Calculated properties

Bi3ScS6 in R-3 by r2SCAN+rVV10 => electric field gradient (EFG) Vzz at bismuth nuclei 9.77 ×10²¹ V/m², EFG asymmetry parameter η at the Bi site 0.40, magnitude of the Bi quadrupole coupling constant 99.6 MHz, highest Bi NQR frequency 16.4 MHz